| Compound | Symmetry | Case | Functional | Result |
|---|---|---|---|---|
| Al2TaNbO8 | Cm | +1% biaxial strain in the (010) plane | GGA-PBE | V/N 12 Å^3/atom |
| AlIn2N3 | #164 | - | GGA-PBE | theoretical energy gap 0.9 eV |